Simulation summary

harmonic transition-state theory on optB88-vdW//rev-vdW-DF2 gives the reaction CHOH* → COH* + H* on Si-terminated ZrSi2(021) (axes c < a < b) (remark: the same calculation in rev-vdW-DF2 missed its lab check on barriers) a log10 of the forward rate constant in s⁻¹ (200 °C) of 4.1, a log10 of the forward rate constant in s⁻¹ (300 °C) of 5.6, a log10 of the forward rate constant in s⁻¹ (400 °C) of 6.8 and a log10 of the backward rate constant in s⁻¹ (300 °C, per site at unit coverages) of 4.9.
r2SCAN-D4/SMD//B3LYP-D4 with no outer waters gives the aqueous conversion of [Sn(HPO4)(OH)3(H2O)2]⁻ (octahedral, singlet, ligand bound by 1 phosphoryl O, protonated at phosphoryl O) to [Sn(H2PO4)(OH)4]⁻ (trigonal bipyramidal, singlet, ligand bound by 1 phosphoryl O, protonated at phosphoryl O ×2) (balanced by liquid water; ligand, in any protonation state: phosphate) (remark: not checked against measurements) a standard Gibbs energy change at 25 °C of 9.2 kJ/mol.
HSE06 on r2SCAN geometries predicts that a Ga atom (neighbours O at 1.86, 1.87, 1.95 and 2.17 Å; H at 1.75 Å; nearest metal Ga at 2.93 Å; 1.75 Å from the defect) at an O vacancy holding one H (charge +1; as H on metal; the missing O was bonded to 1 In, 1 Ga and 1 Zn; nearest metals Ga at 1.9 Å, In at 2.2 Å, Zn at 2.2 Å, Ga at 3.4 Å and Ga at 3.6 Å) in amorphous In-Ga-Zn oxide (In:Ga:Zn = 1:4:1) (remark: such values missed their lab check; a learned potential made the glass) has a quadrupole coupling C_Q of ⁷¹Ga of 23.4 MHz and a field-gradient asymmetry η of 0.78.
r2SCAN+rVV10//rev-vdW-DF2 gives the reaction CH3CC* → CH2CC* + H* on Al/Ru-terminated RuAl(110) (remark: the same calculation in rev-vdW-DF2 missed its lab check; the slab's lower magnetic state isn't used) an activation barrier from the adsorbed reactant of 0.70 eV.
RPBE on rescaled r2SCAN geometries predicts that a free-standing (0001) nanofilm (thickness 0.9 nm) of Pd$_{2}$Si in P-62m, no. 189 (5 atomic planes, Pd/Si termination top and bottom, bulk-truncated distance to the next Pd/Si layer 1.75 Å, 300 K, I ∥ [11-20]) (remark: not checked against measurements) has a ballistic conductance per width (Fermi level shifted by -0.2 eV) of 4.27 G₀/nm.
HISS gives a vacancy on the Ga site near the interface of HfO$_{2}$ and GaN (0001) (6.1 Å inside GaN from its Ga-polar (0001) interface with HfO$_{2}$ (interface 1), bonded to 4 N) (remark: one site in one model; not converged with the cell's size; an unsure charge correction; the same calculation in HSE06 missed its lab check) a transition level above valence band of GaN (-1/-2) of 1.96 eV and a transition level above valence band of GaN (-2/-3) of 2.13 eV.
LAK on r2SCAN geometries predicts that an O atom (bonded to 1 Ga and 2 Zn; 3.00 Å from the defect) at an O vacancy with one H 4.0 Å away (charge -1; as H on metal; the missing O was bonded to 2 In and 2 Zn; the metals nearest to the vacant site are In at 1.3 Å, In at 1.7 Å, In at 2.8 Å, Zn at 3.8 Å and Ga at 3.8 Å) in amorphous In-Ga-Zn oxide (In:Ga:Zn = 3:1:2) (remark: such values missed their lab check; a learned potential made the glass; metals trap two of the electrons, and in HSE06 such forms are almost never as stable as charge +1; the sign means little, as η is near 1) has a quadrupole coupling C_Q of ¹⁷O of 4.37 MHz.
r2SCAN+rVV10 predicts that an N atom (bonded to 2 C and Hf) of intact adsorbed Hf(NMe2)4 on AlN(10-10), with one NH2 on each top Al and one H on each top N (coverage 1.08 per nm²) has a shortest bond length N-C of 1.44 Å, a longest bond length N-C of 1.45 Å, a bond length N-Hf of 2.04 Å and a height above the adsorbate-free surface's top heavy atom of 4.8 Å.
ωB97X-D3(BJ) gives the transition state for the gas-phase abstraction reaction Ga(CH$_{3}$)$_{3}$ + NH$_{2}$ → Ga(CH$_{2}$)(CH$_{3}$)$_{2}$ + NH$_{3}$ (on the S = 1/2 spin surface) a C-H distance (breaking bond) of 1.36 Å, a C-H Mayer bond order (breaking bond) of 0.54, a N-H distance (forming bond) of 1.39 Å and a N-H Mayer bond order (forming bond) of 0.36.
r2SCAN gives a Ga atom (bonded to 5 O at 1.87 to 2.08 Å) in amorphous Ga$_{2}$O$_{3}$ (no defects, quench #8) (remark: such values missed their lab check; a learned potential made the glass) a quadrupole coupling C_Q of ⁷¹Ga of 29.7 MHz and a field-gradient asymmetry η of 0.88.
r2SCAN-D4/SMD//B3LYP-D4 with no outer waters gives the aqueous conversion of [Ba(C2O4)(OH)(H2O)6]⁻ (distorted dodecahedral, singlet, ligand bound by 1 carboxyl O) to [Ba(C2O4)(OH)(H2O)4]⁻ (capped trigonal prismatic, singlet, ligand bound by 2 carboxyl O) (balanced by liquid water; ligand, in any protonation state: oxalate) (remark: not checked against measurements) a standard Gibbs energy change at 25 °C of -2.6 kJ/mol.
RPBE//r2SCAN+rVV10 gives the reaction NH2(surface) + 1/2 F2(g) → F(surface) + 1/2 N2(g) + H2(g) on reconstructed (101) surface of α-cristobalite SiO$_{2}$ with NH$_{2}$, in which 4.9 NH$_{2}$ per nm² have been replaced by F (simulation cell with a 1.63 nm² cross-section parallel to the surface) (remark: not checked against measurements; a rebuilt layer, which a real surface needn't reach; the surface is metastable, as it has a lower form) a mean reaction energy (from zero up to this coverage) of -2.72 eV.
RPBE//r2SCAN+rVV10 predicts that the reaction Ti(NMe2)4 → Ti(NMe2)3* + NMe2* (dissociative adsorption) on adsorbate-free GaAs(110) (cell cross-section 1.35 nm² parallel to the surface) (remark: r2SCAN+rVV10 missed its lab check on barriers; a higher saddle may lie on the way; the saddle covers only a later part of the step; the saddle covers only part of the step; the saddle may be that of another motion) has a reverse barrier of 0.03 eV.
HSE06 on r2SCAN geometries predicts that a Zn atom (bonded to 4 O; 3.66 Å from the defect) at interstitial H (charge -1; as a hydroxyl; nearest metals Zn at 2.5 Å, Zn at 2.6 Å, Ga at 2.6 Å, Zn at 2.7 Å and Zn at 3.0 Å) in amorphous indium gallium zinc oxide with an atomic ratio of In:Ga:Zn = 5:1:6 (remark: such values missed their lab check; a learned potential made the glass; it may ionize in a larger cell; metals trap two of the electrons, and in HSE06 such forms are almost never as stable as charge +1; includes a lasting rearrangement of the glass) has a quadrupole coupling C_Q of ⁶⁷Zn of 25.2 MHz.
optB88-vdW//rev-vdW-DF2 predicts that the reaction Co(iPr-amd)2* → Co(CH3CH(CH2)NC(CH3)NCH(CH3)CH3)(iPr-amd)* + H* on Co/Si-terminated CoSi(100) precovered with 14.1 Si per nm² (1.56 nm² cell, iPr-amd: N,N'-diisopropylacetamidinate) (remark: the same calculation in rev-vdW-DF2 missed its lab check on clean surfaces' barriers; the surface itself rearranges; the clean surface was searched harder than the layer; DFT didn't follow the whole path; it binds differently on the clean surface) has an energy of the transition state less that on the clean surface, both relative to the gas of 3.40 eV.
DD-PBE0 on HSE06 geometries predicts that Sc on Si's site next to vanadium (V, which isn't a vacancy) on Si's site in 4H-SiC in P63mc (4H polytype, charge +1, spin 1/2, on the quasi-cubic site of Si and the quasi-cubic site of Si, about C1 symmetry, nucleus: C with 4 Si at 1.88 to 1.90 Å, 2.81 Å from the atom with the most spin, the lower in isotropic coupling's size of 2 such) has an isotropic ¹³C hyperfine coupling a of 11.9 MHz, an axial ¹³C hyperfine coupling b (A∥ = a + 2b) of 7.57 MHz and a net spin on the atom (in its Voronoi cell) of 0.068 electrons.
transition-state theory with Eckart tunneling on PBE0-D3(BJ)//ωB97X-D3(BJ) gives the bimolecular gas-phase insertion step GeH2 + TiI4 → Ti(GeH2I)I3 (remark: the same calculation in ωB97M-V missed its lab check on rates; in ωB97M-V at 300 °C it's limited by collisions, so only an upper bound; overstated, as the saddle lies below the reactants; may be far slower at low pressure) a log10 of the rate constant in cm³ molecule⁻¹ s⁻¹ (100 °C, high-pressure limit) of -9.6, a log10 of the rate constant in cm³ molecule⁻¹ s⁻¹ (200 °C, high-pressure limit) of -9.5, a log10 of the rate constant in cm³ molecule⁻¹ s⁻¹ (300 °C, high-pressure limit) of -9.5 and a log10 of the rate constant in cm³ molecule⁻¹ s⁻¹ (400 °C, high-pressure limit) of -9.4.
HSE06-D3(BJ) on r2SCAN+rVV10 geometries predicts that a bilayer of SnSSe (Se-Sn-S from the bottom) on SnSSe (S-Sn-Se from the bottom) in AbC CbA stacking (stacking listed bottom to top, anions in uppercase) (remark: not checked against measurements; sensitive to the layer spacing, which this method didn't relax) has an energy relative to AbC AcB stacking of 128.24 meV per unit cell.
r2SCAN+rVV10 gives the band of the antisymmetric C-H stretch of CH3 bonded to Ru and Si (2 modes per cell) at the reacting site before the step Cl* + SiMe3* → SiMe3Cl (earlier: SiMe3Cl dissociates at its bond to Cl) on bare ruthenium (0001) substrate (cell covering 1.0 square nanometres) (remark: not checked against measurements) an infrared intensity (per cell, field normal to the surface) of 0.2 km/mol.
r2SCAN ΔSCF gives an In atom (neighbours O at 2.07, 2.10, 2.12, 2.14 and 2.19 Å; nearest metal In at 3.14 Å; 2.56 Å from the defect) at interstitial H (charge +1; as a hydroxyl; nearest metals Zn at 2.5 Å, In at 2.6 Å, In at 2.6 Å, In at 3.0 Å and Zn at 3.2 Å) in amorphous In-Zn-O with In:Zn = 5:1 (remark: not checked against measurements; a learned potential made the glass; without the cell's charged background, about 0.2 eV higher per unit of positive charge) a core-level In 3d binding-energy shift (relative to its element's mean in the defect-free film) of 0.19 eV.
harmonic transition-state theory on r2SCAN+rVV10//rev-vdW-DF2 gives the reaction Ni(iPr-amd)2* → Ni(iPr-amd)* + iPr-amd* on Ni/Si-terminated NiSi(111) (iPr-amd: N,N'-diisopropylacetamidinate) (remark: the same calculation in rev-vdW-DF2 missed its lab check on barriers; the surface itself rearranges; no saddle was found on the path) a log10 of the forward rate constant in s⁻¹ (200 °C) of 3.5, a log10 of the forward rate constant in s⁻¹ (300 °C) of 5.3, a log10 of the forward rate constant in s⁻¹ (400 °C) of 6.5 and a log10 of the backward rate constant in s⁻¹ (300 °C, per site at unit coverages) of -19.8.
rev-vdW-DF2 predicts that cyclo[C(CH$_{3}$)CCCHCH(O)]* on Ir(100) (remark: this method missed its lab check) has a formation energy (against CH4(g), H2O(g) and H2(g)) of 5.82 eV.
HSE06 gives an indium-vacancy complex in Ge-I (at the measured lattice, charge -2, spin 1/2, about C2h symmetry, nucleus: Ge with 4 Ge at 2.45 to 2.48 Å, 4.16 Å from the atom with the most spin, mean of 4 alike) (remark: probably depends on the cell's size; sensitive to the k-mesh) a net spin on the atom (in its Voronoi cell) of 0.011 electrons, a net s spin on the atom (in its PAW sphere) of 0.001 electrons and a net p spin on the atom (in its PAW sphere) of 0.007 electrons.
transition-state theory on r2SCAN+rVV10 predicts that a single In adatom on Al(111) (remark: this method missed its lab check on barriers; only a scale, as the barrier is under 3 kT) has a rate per path of hopping in the easiest direction (25 °C) of 2.5e+11 s⁻¹, a rate per path of hopping in the easiest direction (100 °C) of 3.2e+11 s⁻¹, a rate per path of hopping in the easiest direction (250 °C) of 4.5e+11 s⁻¹ and a rate per path of hopping in the easiest direction (400 °C) of 5.4e+11 s⁻¹.